According to ωB97M-V without VV10//ωB97X-D3(BJ), gaseous SnCl (name: tin monochloride) has a dipole moment of 2.60 D.

According to ωB97M-V without VV10//ωB97X-D3(BJ), gaseous SiF3(NHtBu) (name: (tert-butylamino)trifluorosilane) has a dipole moment of 3.25 D.